DFT results

We ran rev-vdW-DF2 with HSE06 band edges on interstitial B in CaF2 (space group Fm-3m) (with the pure elements as reservoirs) (remark: a lower state may be missing; an unsure finite-size correction; not checked against measurements) and found that its formation energy with the Fermi level at midgap is 3.55 eV and its stable charge state q at midgap E_F is 3 e.
When Fe on Ga's site in zinc-blende GaAs (space group F-43m) (with the pure elements as reservoirs) is calculated with hybrid DFT (HSE06) (remark: a hybrid suits this metal reservoir poorly; not checked against measurements), the formation energy with the Fermi level at midgap is 1.02 eV, the stable charge state q at midgap E_F is -1 e, the defect formation energy at the valence band maximum (q = 0) is 1.33 eV and the defect formation energy at the valence band maximum (q = -1) is 1.70 eV.
When a Siᵢ center in Dy2 O3 (space group Ia3̄, cubic) (chemical potentials referenced to the elemental phases) is calculated with hybrid DFT (HSE06) (remark: a lower state may be missing; the guest's 4f shell is frozen; not checked against measurements), the formation energy with the Fermi level at midgap is 0.42 eV, the stable charge state q at midgap E_F is 4 e, the defect formation energy at the valence band maximum (q = +4) is -10.52 eV, the defect formation energy at the valence band maximum (q = +2) is -3.80 eV and the defect formation energy at the valence band maximum (q = 0) is 4.74 eV.
We ran rev-vdW-DF2 with HSE06 band edges on a Cᵢ center in O3 W1 (space group P2₁/c, monoclinic) (chemical potentials referenced to the elemental phases) (remark: a lower state may be missing; not checked against measurements) and found that its formation energy with the Fermi level at midgap is -2.90 eV and its stable charge state q at midgap E_F is 4 e.
We ran hybrid DFT (HSE06) on a Pd_In center in zincblende InAs (chemical potentials referenced to the elemental phases) (remark: a lower state may be missing; a hybrid suits this metal reservoir poorly; not checked against measurements) and found that its formation energy with the Fermi level at midgap is 1.89 eV, its stable charge state q at midgap E_F is 0.00 e and its defect formation energy at the valence band maximum (q = 0) is 1.89 eV.
When interstitial F in cubic Y2O3 (space group Ia-3) (with the pure elements as reservoirs) is calculated with hybrid DFT (HSE06) (remark: a lower state may be missing; not checked against measurements), the formation energy with the Fermi level at midgap is -3.40 eV, the stable charge state q at midgap E_F is -1 e and the defect formation energy at the valence band maximum (q = -1) is -0.57 eV.
When a Ge_Mo center in 2H-MoSe₂ (chemical potentials referenced to the elemental phases) is calculated with r2SCAN+rVV10 with HSE06 band edges (remark: not checked against measurements), the formation energy with the Fermi level at midgap is 4.29 eV and the stable charge state q at midgap E_F is -1 e.
When interstitial Cr in tetragonal BaTiO3 (space group P4mm) (with the pure elements as reservoirs) is calculated with r2SCAN with HSE06 band edges (remark: the perfect host is probably unstable at 0 K; a lower state may be missing; not checked against measurements), the formation energy with the Fermi level at midgap is 0.38 eV and the stable charge state q at midgap E_F is 2 e.